{"formula": "orthorhombic As₃Fe₂Mn₃Ru", "sg": "Amm2, #38", "xc": "LDA", "remark": "doubtful: it includes the strain energy of another functional's geometry", "ΔE_mix vs. P6̄2m MnFeAs and P6̄2m MnRuAs [meV per atom]": 5.055}